Simulation summary

Q: What does HSE give for Ba2ZrTaO6 in P4/mmm?
A: The theoretical band gap is 0.00 eV.

Task: estimate the PBEsol+DMFT result for Ni2In2Sb in P-3m1, No. 164.
Answer: theoretical band gap 0.00 eV

Q: What does r²SCAN give for HfTiAl2 in P4/mmm (+3% shear strain between [001] and [110])?
A: The theoretical band gap is 0.00 eV.

Q: What does GGA-PBEsol give for PdNi2AgSn2 in Cmmm, No. 65 (ε_biax = +0.8% in the (100) plane)?
A: The theoretical band gap is 0.00 eV.

Task: estimate the LDA result for Mn3Mg2STe4 in R3m, No. 160 (remark: not the ground state).
Answer: theoretical band gap 0.40 eV

Task: estimate the HSEsol result for W2Co3Cu in R-3m, No. 166.
Answer: theoretical band gap 0.00 eV

Task: estimate the SCAN result for In2Te5(I) in Cc, No. 9.
Answer: theoretical band gap 1.00 eV

Task: estimate the HSE06+D3(BJ) result for PbCl4 in C2/c, No. 15.
Answer: theoretical band gap 3.19 eV

Q: What does HSE give for TiWCoCu in Pmmm, No. 47 (+1% uniaxial strain parallel to [001])?
A: The theoretical band gap is 0.00 eV.

Task: estimate the r²SCAN result for VCo in Pm-3m (on the lattice of VRu).
Answer: theoretical band gap 0.00 eV

Q: What does LDA give for Nb2HfC3 in Immm, No. 71 (lattice parameters set to Nb2TiC3 values)?
A: The theoretical band gap is 0.00 eV.

Task: estimate the r²SCAN result for Ni6AgSb in P-6m2, No. 187.
Answer: theoretical band gap 0.00 eV

Task: estimate the TASK result for Ba2ScNbO6 in C2/m (on the lattice of Sr2ScNbO6).
Answer: theoretical band gap 3.84 eV

Task: estimate the WC result for MoAs in P63/mmc, No. 194.
Answer: theoretical band gap 0.00 eV

Q: What does optB88-vdW give for MnFeInGa in Pmmm, No. 47 (ε_biax = -2% in the (010) plane)?
A: The theoretical band gap is 0.00 eV.

Q: What does HSE give for TiPtZn in P4/nmm, No. 129?
A: The theoretical band gap is 0.00 eV.